compound & symmetry & method & electron effective mass [electron masses] \\
\hline
LiTa$_{3}$O$_{8}$ & P2$_{1}$/c & r²SCAN & 2.70 \\
C$_{14}$H$_{14}$OSe & P$\bar{1}$ & r²SCAN+rVV10 & 4.20 \\